crystal	system	theory	remark	result
the aqueous half-reaction [Co(NO3)(H2O)5]²⁺ + e⁻ ⇌ [Co(NO3)(H2O)5]⁺	ligand, in any protonation state: nitrate	PBE0-D3(BJ)/SMD//B3LYP-D4 with no outer waters and a literature proton hydration energy	the same calculation in ωB97M-V/SMD missed its lab check; the method's mean absolute error on like measurements is 0.38 V	standard reduction potential vs SHE 2.68 V
isolated slab with 5 metal-atom layers built from bulk ferroelectric Pca21 ZrO2 in the (111) orientation	polar axis c, with 4 × (O replaced by NH) on each face per 46 Å² cell	r2SCAN+rVV10	not checked against measurements	mean bond length of O bound to 3 cations (at the polarization's positive face) 2.15 Å; mean Bader charge of O bound to 3 cations (at the polarization's positive face) -1.36 e; mean bond length of O bound to 4 cations (at the polarization's positive face) 2.21 Å; mean Bader charge of O bound to 4 cations (at the polarization's positive face) -1.36 e
O on B's site beside Cl on N's site in free-standing monolayer h-BN	-	r2SCAN+rVV10 + SOC	the same atoms are lower as another defect; the conduction band edge is a weakly bound state; such values missed their lab check	transition level below conduction band (+1/0) 4.46 eV; transition level below conduction band (0/-1) 2.40 eV
amorphous Al2O3 with 7.2 F per nm²	ligand transfer F* + Hhfac → hfac* + HF, which hands hfac to a top Al atom (originally bonded to 2 O and 2 F), 1.11 nm² cell	transition-state theory on RPBE//r2SCAN+rVV10	r2SCAN+rVV10 missed its lab check on barriers; a lower path may exist; one patch of a glass that a learned potential made; the barrier may be largely the molecule's release from another site; the surface is metastable, as it has a lower form	log10 of the rate of crossing the barrier in s⁻¹ (from the gas at 1 Torr, per free site, 150 °C) -13.7; log10 of the rate of crossing the barrier in s⁻¹ (from the gas at 1 Torr, per free site, 250 °C) -11.3; log10 of the rate of crossing the barrier in s⁻¹ (from the gas at 1 Torr, per free site, 350 °C) -9.6; log10 of the rate constant of crossing the barrier in s⁻¹ (from the adsorbed state, 150 °C) -2.5; log10 of the rate constant of crossing the barrier in s⁻¹ (from the adsorbed state, 250 °C) 0.4; log10 of the rate constant of crossing the barrier in s⁻¹ (from the adsorbed state, 350 °C) 2.4